Relaxed structures from a DFT study of Be on Ga's site at the perfect basal screw dislocation in GaN (P63mc)

They can include metastable forms and reference structures, such as a clean host or a free molecule. Learned potentials proposed many of the starting structures, and made any amorphous part.

The defect in the dipole's cell (BeGa287N288, charge -1), relaxed in r2SCAN:
576
Lattice="16.6421 -15.5336 1.5917 16.5744 15.5336 -1.592 0 0 12.7345" pbc="T T T"
N 23.267 7.446 -0.679
Ga 10.365 8.075 -0.635
N 12.207 7.443 -0.479
Ga 21.432 8.091 -0.511
N 21.433 10.046 -0.493
Ga 12.21 10.66 -0.497
N 21.431 4.876 -0.401
Ga 12.221 5.495 -0.419
N 17.736 7.458 -0.407
Ga 15.896 8.09 -0.401
N 15.897 10.04 -0.407
Ga 17.734 10.681 -0.398
N 15.905 4.863 -0.314
Ga 17.742 5.507 -0.322
N 17.73 12.631 -0.325
Ga 15.889 13.267 -0.304
N 12.205 2.259 -0.183
Ga 21.419 2.92 -0.237
N 17.728 2.274 -0.131
Ga 15.898 2.913 -0.143
N 15.937 -0.318 0.14
Ga 17.77 0.328 0.119
N 21.467 -0.32 0.212
Ga 12.244 0.315 0.183
N 3.856 2.274 0.208
Ga 29.718 2.901 0.218
N 17.775 -2.902 0.326
Ga 15.937 -2.268 0.302
Ga 23.292 0.332 0.314
N 12.248 -2.919 0.393
Ga 21.472 -2.269 0.418
N 10.432 -0.326 0.379
N 26.005 2.234 0.375
Ga 10.415 -2.271 0.536
Ga 23.312 -4.853 0.65
N 23.302 -2.904 0.621
Ga 7.608 2.899 0.561
N 7.612 4.848 0.609
N 10.405 -5.499 0.659
Ga 26.057 5.474 0.653
N 27.014 -5.514 0.924
Ga 6.7 -4.848 0.943
N 9.431 7.434 0.945
Ga 24.204 8.084 0.891
N 6.688 -2.892 0.967
Ga 27.023 -2.293 1.029
N 24.219 4.852 0.994
Ga 9.443 5.484 0.961
Ga 24.23 2.892 1.055
N 20.498 7.462 1.094
Ga 13.133 8.082 1.121
N 13.136 10.027 1.103
Ga 20.501 10.68 1.115
N 28.859 -2.935 1.189
Ga 4.851 -2.271 1.175
N 27.013 -0.372 1.215
N 9.392 2.244 1.243
N 13.148 4.855 1.197
Ga 20.504 5.509 1.192
N 14.975 7.45 1.191
Ga 18.66 8.094 1.178
N 18.661 10.046 1.185
Ga 14.971 10.674 1.187
Ga 6.642 0.348 1.319
N 18.665 4.872 1.276
Ga 14.983 5.5 1.264
N 14.972 12.621 1.271
Ga 18.653 13.268 1.275
N 4.834 -0.319 1.39
Ga 28.799 0.303 1.422
N 20.477 2.274 1.393
Ga 13.138 2.909 1.399
Ga 18.658 2.919 1.438
N 32.529 -0.318 1.45
Ga 1.138 0.328 1.479
N 14.971 2.269 1.463
N 14.989 -13.263 1.73
N 18.704 -0.314 1.735
Ga 15.008 0.321 1.714
Ga 18.672 -12.613 1.753
N 13.181 -0.324 1.79
Ga 20.541 0.338 1.76
N 28.789 2.25 1.798
Ga 4.79 2.924 1.839
N 18.697 -10.662 1.914
Ga 15.008 -10.036 1.927
N 15.013 -2.909 1.909
Ga 18.704 -2.263 1.91
N 13.177 -10.68 1.999
Ga 20.533 -10.023 1.998
N 15.009 -8.082 1.997
Ga 18.697 -7.438 2.01
N 18.703 -5.488 2
Ga 15.012 -4.86 1.997
N 20.539 -2.9 2.013
Ga 13.174 -2.274 1.958
N 24.399 -0.327 2.023
Ga 9.446 0.316 1.962
N 6.587 2.24 2.024
Ga 26.933 2.831 2.048
N 20.536 -8.075 2.094
Ga 13.167 -7.452 2.07
N 13.174 -5.5 2.08
Ga 20.545 -4.851 2.072
N 9.464 -8.094 2.244
N 9.463 -2.906 2.169
Ga 24.26 -2.257 2.22
N 26.994 4.836 2.197
Ga 6.662 5.486 2.191
Ga 24.235 -7.456 2.297
N 24.241 -5.508 2.262
Ga 9.473 -4.859 2.264
N 7.634 -5.491 2.512
Ga 26.081 -4.873 2.504
Ga 7.64 -2.258 2.549
N 23.265 7.454 2.501
N 26.073 -2.942 2.578
Be 26.09 -0.046 2.594
N 10.389 4.845 2.595
Ga 23.271 5.496 2.593
Ga 10.365 8.077 2.552
N 12.207 7.443 2.705
Ga 21.431 8.094 2.671
N 21.432 10.048 2.69
Ga 12.204 10.67 2.685
N 3.918 -2.9 2.766
Ga 29.772 -2.274 2.809
N 7.687 -0.313 2.758
N 23.219 2.245 2.756
Ga 10.379 2.903 2.833
N 21.428 4.876 2.781
Ga 12.221 5.495 2.765
N 17.736 7.458 2.777
Ga 15.896 8.091 2.783
N 15.897 10.04 2.778
Ga 17.734 10.681 2.785
Ga 21.426 2.919 2.943
N 15.906 4.863 2.87
Ga 17.743 5.507 2.861
N 17.73 12.632 2.859
Ga 15.888 13.268 2.879
N 2.072 -0.315 3.045
N 29.781 -0.332 2.973
Ga 3.896 0.338 3.031
N 12.205 2.259 3.001
Ga 15.899 2.914 3.04
Ga 31.591 0.323 3.061
N 17.729 2.275 3.051
N 17.751 -13.259 3.322
Ga 15.914 -12.62 3.334
N 15.938 -0.317 3.322
Ga 17.772 0.329 3.299
N 21.507 -0.307 3.384
Ga 12.244 0.314 3.366
N 3.856 2.274 3.391
Ga 29.724 2.907 3.392
N 15.937 -10.669 3.504
Ga 17.771 -10.026 3.511
N 17.776 -2.901 3.509
Ga 15.938 -2.267 3.484
Ga 23.37 0.353 3.456
N 21.462 -10.66 3.591
Ga 12.237 -10.047 3.615
N 17.774 -8.075 3.594
Ga 15.932 -7.444 3.588
N 15.939 -5.492 3.59
Ga 17.778 -4.852 3.583
N 12.248 -2.918 3.576
Ga 21.484 -2.255 3.599
N 10.432 -0.326 3.563
N 12.241 -8.086 3.668
Ga 21.467 -7.442 3.7
N 21.474 -5.492 3.679
Ga 12.245 -4.867 3.677
Ga 10.414 -2.271 3.719
N 25.989 2.376 3.668
Ga 7.608 2.9 3.745
Ga 10.397 -7.458 3.823
N 10.406 -5.499 3.842
Ga 23.315 -4.849 3.832
N 23.31 -2.901 3.805
N 7.613 4.848 3.793
Ga 26.048 5.471 3.827
N 23.303 -8.096 3.869
N 27.012 -5.512 4.112
Ga 6.7 -4.85 4.126
Ga 9.444 5.486 4.145
N 9.431 7.436 4.13
Ga 24.203 8.082 4.075
N 6.688 -2.892 4.15
Ga 27.01 -2.245 4.196
N 26.967 -0.305 4.193
Ga 24.24 2.93 4.226
N 24.198 4.893 4.183
N 20.499 7.464 4.278
Ga 13.133 8.087 4.303
N 13.134 10.033 4.284
Ga 20.501 10.682 4.298
N 28.845 -2.922 4.37
Ga 4.851 -2.271 4.359
N 9.392 2.244 4.427
N 13.148 4.856 4.381
Ga 14.983 5.502 4.448
Ga 20.504 5.511 4.373
N 14.973 7.452 4.375
Ga 18.66 8.095 4.361
N 18.66 10.047 4.369
Ga 14.969 10.678 4.369
Ga 6.642 0.348 4.503
Ga 28.772 0.317 4.541
N 18.665 4.873 4.459
N 14.965 12.627 4.453
Ga 18.652 13.269 4.458
N 4.835 -0.319 4.574
N 32.529 -0.317 4.633
N 14.971 2.269 4.646
N 20.479 2.278 4.573
Ga 13.138 2.909 4.583
Ga 18.658 2.92 4.619
Ga 1.138 0.329 4.662
N 14.993 -13.262 4.911
Ga 18.673 -12.613 4.936
N 18.709 -0.312 4.912
Ga 15.008 0.321 4.896
Ga 20.548 0.341 4.921
N 13.181 -0.324 4.973
N 28.801 2.265 4.976
Ga 4.791 2.925 5.023
N 18.697 -10.662 5.096
Ga 15.009 -10.033 5.109
N 15.014 -2.908 5.092
Ga 13.175 -2.274 5.141
Ga 18.707 -2.261 5.09
Ga 9.446 0.316 5.145
N 13.178 -10.673 5.184
Ga 20.533 -10.022 5.181
N 15.011 -8.079 5.18
Ga 13.169 -7.446 5.248
Ga 18.697 -7.437 5.193
N 18.704 -5.487 5.183
Ga 15.013 -4.858 5.179
N 20.542 -2.898 5.19
N 24.276 -0.312 5.212
N 6.587 2.24 5.208
Ga 26.982 2.967 5.172
N 20.536 -8.074 5.277
N 13.176 -5.495 5.262
Ga 20.546 -4.849 5.252
N 9.463 -8.089 5.427
N 24.245 -5.497 5.446
Ga 9.472 -4.86 5.447
N 9.463 -2.906 5.352
Ga 24.253 -2.249 5.406
N 27.004 4.91 5.405
Ga 6.663 5.488 5.373
Ga 24.238 -7.449 5.481
N 7.633 -5.49 5.696
Ga 26.083 -4.849 5.684
Ga 7.64 -2.258 5.732
N 23.263 7.462 5.694
Ga 10.364 8.085 5.733
N 26.076 -2.902 5.761
Ga 26.051 0.351 5.838
N 10.389 4.846 5.778
Ga 23.267 5.504 5.781
N 3.917 -2.899 5.95
N 7.687 -0.313 5.942
Ga 12.22 5.498 5.948
N 12.205 7.447 5.888
Ga 21.428 8.097 5.856
N 21.431 10.051 5.874
Ga 12.206 10.676 5.868
Ga 29.764 -2.263 5.984
N 23.199 2.252 5.953
Ga 10.379 2.904 6.016
N 21.424 4.883 5.969
Ga 17.742 5.508 6.044
N 17.736 7.459 5.96
Ga 15.896 8.093 5.966
N 15.896 10.042 5.96
Ga 17.733 10.682 5.968
N 17.727 12.633 6.042
N 29.753 -0.316 6.131
Ga 21.411 2.929 6.129
N 15.905 4.864 6.054
Ga 15.885 13.269 6.06
N 2.071 -0.314 6.228
Ga 3.895 0.339 6.215
Ga 31.58 0.323 6.233
N 12.206 2.26 6.184
N 17.729 2.275 6.233
Ga 15.898 2.914 6.222
N 17.753 -13.258 6.505
Ga 15.917 -12.619 6.516
N 15.939 -0.317 6.504
Ga 12.244 0.315 6.549
Ga 17.773 0.329 6.478
N 21.454 -0.315 6.577
N 3.857 2.274 6.575
Ga 29.736 2.911 6.565
N 15.938 -10.667 6.687
Ga 17.772 -10.025 6.694
N 17.777 -2.901 6.69
Ga 15.938 -2.266 6.667
N 10.432 -0.326 6.746
Ga 23.266 0.362 6.66
N 21.463 -10.659 6.774
Ga 12.257 -10.018 6.8
N 17.774 -8.074 6.777
Ga 15.933 -7.442 6.771
N 15.939 -5.49 6.773
Ga 17.778 -4.851 6.766
N 12.249 -2.917 6.76
Ga 21.472 -2.264 6.784
N 25.999 2.27 6.752
N 12.247 -8.067 6.851
Ga 21.467 -7.441 6.883
N 21.473 -5.49 6.861
Ga 12.246 -4.867 6.86
Ga 10.415 -2.271 6.902
Ga 7.608 2.9 6.928
Ga 10.398 -7.453 7.003
N 10.406 -5.495 7.026
Ga 23.314 -4.846 7.015
N 23.305 -2.895 6.989
N 7.612 4.849 6.975
Ga 26.049 5.51 7.019
N 23.303 -8.093 7.051
N 27.011 -5.5 7.292
Ga 6.699 -4.848 7.309
N 6.688 -2.891 7.334
Ga 9.443 5.487 7.328
N 9.431 7.438 7.311
Ga 24.199 8.095 7.262
Ga 27.012 -2.248 7.391
Ga 24.228 2.915 7.406
N 24.217 4.871 7.362
Ga 4.85 -2.27 7.542
N 27.016 -0.305 7.5
N 20.497 7.466 7.463
Ga 13.132 8.088 7.486
Ga 18.659 8.097 7.545
N 13.134 10.035 7.466
Ga 20.5 10.682 7.482
N 28.847 -2.914 7.554
N 9.392 2.245 7.61
N 13.148 4.856 7.564
N 18.662 4.874 7.644
Ga 14.983 5.502 7.631
Ga 20.501 5.515 7.56
N 14.973 7.452 7.557
N 18.66 10.048 7.552
Ga 14.97 10.678 7.553
N 14.968 12.626 7.638
Ga 18.651 13.269 7.642
Ga 6.641 0.348 7.687
Ga 28.825 0.323 7.748
N 4.834 -0.319 7.758
N 32.52 -0.315 7.811
Ga 1.133 0.329 7.843
N 14.972 2.269 7.829
N 20.47 2.278 7.762
Ga 13.139 2.91 7.766
Ga 18.651 2.922 7.805
N 14.998 -13.263 8.094
Ga 18.674 -12.613 8.119
N 18.692 -0.314 8.1
Ga 15.009 0.321 8.079
Ga 20.519 0.342 8.118
N 13.182 -0.323 8.156
N 28.809 2.267 8.151
Ga 4.79 2.924 8.207
N 18.697 -10.662 8.28
Ga 15.015 -10.031 8.294
N 15.015 -2.907 8.275
Ga 13.175 -2.273 8.324
Ga 18.7 -2.264 8.275
Ga 9.446 0.316 8.329
Ga 26.98 2.915 8.33
N 13.184 -10.67 8.365
Ga 20.533 -10.022 8.365
N 15.012 -8.078 8.364
Ga 13.171 -7.442 8.436
Ga 18.697 -7.438 8.376
N 13.176 -5.493 8.448
N 18.702 -5.488 8.367
Ga 15.014 -4.857 8.364
Ga 20.544 -4.852 8.437
N 20.536 -2.901 8.376
N 24.285 -0.309 8.394
N 6.587 2.241 8.391
N 20.536 -8.074 8.46
N 9.463 -2.904 8.536
N 9.461 -8.07 8.617
N 24.244 -5.496 8.63
Ga 9.473 -4.857 8.631
Ga 24.25 -2.25 8.591
N 26.996 4.863 8.567
Ga 6.662 5.486 8.556
Ga 24.237 -7.449 8.664
N 7.632 -5.482 8.882
Ga 26.082 -4.85 8.87
Ga 7.639 -2.257 8.915
N 23.265 7.451 8.875
Ga 10.365 8.081 8.916
N 26.075 -2.901 8.95
N 10.389 4.846 8.96
Ga 23.272 5.493 8.963
Ga 21.43 8.094 9.04
N 3.916 -2.898 9.134
N 7.686 -0.312 9.126
Ga 26.05 0.329 9.136
N 23.2 2.245 9.135
Ga 12.22 5.497 9.131
N 12.206 7.446 9.07
N 17.735 7.459 9.144
Ga 15.896 8.092 9.15
N 15.897 10.041 9.143
N 21.432 10.049 9.058
Ga 12.207 10.67 9.053
Ga 29.768 -2.267 9.173
Ga 10.379 2.903 9.2
N 15.905 4.864 9.237
N 21.428 4.88 9.15
Ga 17.741 5.508 9.23
Ga 17.734 10.682 9.152
N 17.729 12.633 9.226
Ga 15.887 13.269 9.246
N 29.767 -0.319 9.334
Ga 21.41 2.926 9.313
N 2.067 -0.314 9.411
Ga 3.893 0.338 9.398
Ga 31.591 0.323 9.424
N 12.206 2.26 9.367
N 17.727 2.275 9.42
Ga 15.897 2.914 9.407
N 17.752 -13.259 9.689
Ga 15.918 -12.62 9.7
N 15.935 -0.317 9.69
Ga 12.244 0.315 9.733
Ga 17.766 0.329 9.668
N 21.45 -0.319 9.76
Ga 23.262 0.351 9.849
N 3.855 2.274 9.758
Ga 29.734 2.911 9.754
N 15.939 -10.668 9.872
Ga 17.772 -10.026 9.879
N 12.249 -2.916 9.944
N 17.774 -2.902 9.876
Ga 15.936 -2.267 9.852
N 10.432 -0.325 9.93
N 26.001 2.253 9.92
N 21.462 -10.659 9.958
Ga 12.251 -10.032 9.979
N 12.242 -8.078 10.034
N 17.774 -8.075 9.962
Ga 15.933 -7.442 9.956
N 15.938 -5.491 9.957
N 21.471 -5.492 10.045
Ga 12.247 -4.864 10.046
Ga 17.777 -4.852 9.951
Ga 21.468 -2.268 9.968
Ga 21.466 -7.443 10.067
Ga 10.415 -2.27 10.086
Ga 7.607 2.899 10.111
N 23.302 -8.095 10.234
Ga 10.4 -7.446 10.192
N 10.407 -5.492 10.212
Ga 23.312 -4.85 10.2
N 23.301 -2.899 10.171
N 7.612 4.848 10.159
Ga 26.051 5.489 10.197
Ga 24.202 8.086 10.444
N 27.012 -5.505 10.474
Ga 6.698 -4.845 10.495
N 6.687 -2.889 10.518
N 24.219 4.857 10.544
Ga 9.443 5.485 10.511
N 9.43 7.435 10.494
Ga 27.016 -2.262 10.588
Ga 24.222 2.901 10.599
N 20.498 7.463 10.646
N 13.137 10.029 10.649
N 28.851 -2.919 10.74
Ga 4.85 -2.27 10.726
N 27.025 -0.322 10.737
N 13.148 4.855 10.747
Ga 20.504 5.512 10.744
N 14.974 7.45 10.741
Ga 13.133 8.083 10.669
Ga 18.66 8.095 10.729
N 18.66 10.047 10.736
Ga 14.971 10.676 10.737
Ga 20.501 10.68 10.666
N 9.392 2.245 10.794
N 18.665 4.873 10.827
Ga 14.983 5.501 10.815
N 14.971 12.624 10.822
Ga 18.652 13.268 10.826
N 4.833 -0.318 10.94
Ga 6.641 0.348 10.87
N 20.474 2.275 10.946
Ga 13.138 2.909 10.95
N 32.523 -0.316 11.002
Ga 1.134 0.329 11.03
Ga 28.832 0.317 10.952
N 14.971 2.269 11.014
Ga 18.654 2.921 10.99
N 14.996 -13.262 11.278
Ga 18.672 -12.613 11.304
N 13.181 -0.324 11.341
N 18.696 -0.315 11.286
Ga 15.007 0.321 11.265
Ga 20.526 0.34 11.309
N 28.807 2.261 11.336
Ga 4.79 2.923 11.39
N 13.18 -10.673 11.547
N 18.697 -10.663 11.465
Ga 15.013 -10.033 11.477
Ga 20.533 -10.023 11.549
N 15.011 -8.08 11.548
Ga 15.013 -4.859 11.548
N 15.013 -2.908 11.46
Ga 13.175 -2.273 11.509
Ga 18.7 -2.264 11.46
Ga 9.445 0.316 11.512
Ga 26.978 2.901 11.528
N 20.535 -8.075 11.644
Ga 13.168 -7.449 11.62
Ga 18.696 -7.439 11.561
N 13.175 -5.498 11.632
N 18.701 -5.488 11.551
Ga 20.543 -4.853 11.622
N 20.535 -2.902 11.561
N 24.293 -0.321 11.572
N 6.587 2.24 11.575
N 9.463 -2.905 11.72
N 26.994 4.851 11.746
Ga 6.662 5.484 11.741
N 9.464 -8.087 11.796
Ga 24.235 -7.454 11.848
N 24.241 -5.503 11.813
Ga 9.472 -4.857 11.816
Ga 24.25 -2.26 11.774
N 7.633 -5.489 12.064
Ga 26.08 -4.865 12.054
N 26.071 -2.923 12.132
Ga 7.639 -2.257 12.1
N 10.389 4.845 12.144
Ga 23.277 5.487 12.148
N 3.917 -2.9 12.317
N 7.686 -0.312 12.309
N 23.209 2.235 12.318
Ga 29.772 -2.269 12.362
Ga 26.054 0.305 12.383
Ga 10.378 2.903 12.383
N 29.765 -0.324 12.534
N 2.071 -0.315 12.595
Ga 3.894 0.338 12.582
Ga 31.586 0.322 12.616
N 17.749 -13.259 12.874
Ga 15.913 -12.621 12.888
N 15.936 -10.67 13.056
N 21.462 -10.661 13.142
Ga 17.77 -10.027 13.063
N 17.773 -8.076 13.146
Ga 15.932 -7.444 13.14
N 15.938 -5.492 13.141
Ga 17.777 -4.852 13.135
Ga 12.249 -10.041 13.166
N 12.241 -8.085 13.218
N 21.471 -5.493 13.23
Ga 12.245 -4.868 13.229
Ga 21.466 -7.444 13.251
N 23.302 -8.098 13.418
Ga 10.398 -7.456 13.376
